Task: estimate the rev-vdW-DF2 result for N2H4 adsorbed on Ru(10-15) precovered with 8.9 O per nm² (1.35 nm² cell) (remark: this method missed its lab check on clean surfaces; the layer rearranges into a higher form than its reference, and a lower one may exist; the search may have missed a lower arrangement of the layer).
Answer: binding energy to the surface (negative if bound) -2.18 eV and change in adsorption energy relative to the clean surface (positive = weaker binding) -0.14 eV

Q: What does rev-vdW-DF2 give for Al(CH3)3 adsorbed on Mo(110) precovered with 4.5 N(CH3)2 per nm² (1.12 nm² cell) (remark: this method missed its lab check on clean surfaces)?
A: The binding energy to the surface (negative if bound) is -0.45 eV.